rev-vdW-DF2 gives Ru(CH3NC(CH3)NCH2)(Me-amd) adsorbed on Ru(0001) (Me-amd: N,N'-dimethylacetamidinate) a shortest Ru-Ru bond length at the adsorbate/surface interface of 2.50 Å, a shortest adsorbate-to-substrate C–Ru bond distance of 2.17 Å, a shortest adsorbate-to-substrate N–Ru bond distance of 2.09 Å, a longest intra-adsorbate Ru-N bond length of 2.14 Å, a longest intra-adsorbate C-N bond length of 1.48 Å and a r(C–C) within the adsorbate of 1.51 Å.